(010) BaCuLaS₃ surface [P2₁/m, monoclinic], film thickness 6.1 Å by HSE06 → ionization potential 4.53 eV
MnPt₂Se₆, neutral vacancy on the Se sublattice (V_Se) (next to 1 Mn and 2 Pt) in a sheet, simulation box of 27 atoms by r2SCAN → ionization potential 5.45 eV
YFBr2, neutral Br vacancy in a sheet, 36-atom cell by PBEsol → ionization potential 3.76 eV
(010) InLiMgO₃ surface [Imm2, orthorhombic], film thickness 6.4 Å by PBEsol → ionization potential 5.45 eV
GeO, 2D form by r2SCAN → ionization potential 6.06 eV
(112̄0) GaHPRb surface [P3m1, trigonal], film thickness 7.9 Å by MS1 → ionization potential 3.58 eV
Pt2S3Se, sheet by r2SCAN (remark: doubtful) → ionization potential 6.60 eV
(100) Ag₂S₃Si surface [Cmc2₁, orthorhombic], film thickness 5.7 Å by r2SCAN → ionization potential 5.97 eV